GdCu6O8Cl (space group Fm-3m) was studied in r2SCAN+U, where its ΔH$_f$ equals -1.25 eV atom⁻¹.

Within r2SCAN, the (110) surface plane of Ta$_2$Ni$_3$ intermetallic (space group No. 129) (no spin) is found to have an E$_{surf}$ of 2.41 J m-2.

Within HSEsol, Cs$_8$Sm$_7$Ge$_8$SbSe$_{32}$ (space group No. 1) (remark: 4f moments left out) is found to have a net magnetization of 0.00 Bohr magnetons per atom.

Within r2SCAN, the titanium nitride Ti$_{16}$N$_{15}$ (space group No. 229) (no spin) is found to have a V/N of 9.8 Å3/atom.

Within r2SCAN, Ti$_{18}$Si$_{36}$As (space group No. 8) (no spin) is found to have a ΔH$_f$ of -0.44 eV atom⁻¹.

the calcium magnesium zinc arsenide CaMg$_7$Zn$_{16}$As$_{16}$ (space group No. 12) was studied in r2SCANh, where its V/N equals 19.2 Å3/atom.

Y$_3$Al intermetallic (space group No. 221) was studied in r2SCAN, where its maximum local magnetic moment equals 0.32 Bohr magnetons, its J$_s$ equals 0.15 T, its spin polarization ratio at the Fermi energy (absolute value) equals 35 % and its magnetic energy difference ΔE = E$_{other}$ − E$_{FM}$ (lowest-energy other order) equals 5 meV per magnetic atom.

Cu$_2$In$_2$Se$_3$S (space group No. 5) was studied in r2SCAN, where its density equals 5.49 g/cm^3, its E$_{compound}$ − E$_{competing}$ phases equals 2 meV/atom and its atomisation energy per atom equals 3.47 eV atom⁻¹.

The (110) surface plane of V$_3$Mn$_2$Ru intermetallic (space group No. 123) was studied in r2SCAN, where its work function φ equals 4.60 eV.

the tantalum iron arsenide TaFeAs (space group No. 62) was studied in r2SCAN, where its bulk modulus K equals 160 GPa.

CsPbIBr$_2$ (space group No. 62) was studied in HSE06, where its calculated band gap E$_g$ equals 3.43 eV.

Within r2SCAN+U, the copper manganese oxide Cu$_2$Mn$_3$O$_8$ (space group No. 12) is found to have a maximum local magnetic moment of 2.62 Bohr magnetons, a J$_s$ of 0.00 T and a magnetic energy difference ΔE = E$_{other}$ − E$_{FM}$ (lowest-energy other order) of -35 meV per magnetic atom.

Sr$_{16}$BiSc$_7$W$_8$O$_{48}$ (space group No. 2) was studied in r2SCAN+U, where its ΔH$_f$ equals -3.08 eV atom⁻¹.

Within the study of doping limits (r2SCAN, against HSE06's band edges), Ca2Nb2O7 (space group P21) is found to have an n-type doping limit below the conduction band minimum of 0.14 eV and an E$_{pin}$(p-type) − E$_{VBM}$ of 1.68 eV.

the copper nickel selenide CuNiSe$_2$ (space group No. 2) was studied in r2SCAN (remark: the magnetic order is undecided), where its net magnetization equals 0.00 Bohr magnetons per atom.

the tin telluride SnTe$_2$ (space group No. 164) was studied in r2SCAN+rVV10, where its ΔH$_f$ equals -0.14 eV atom⁻¹.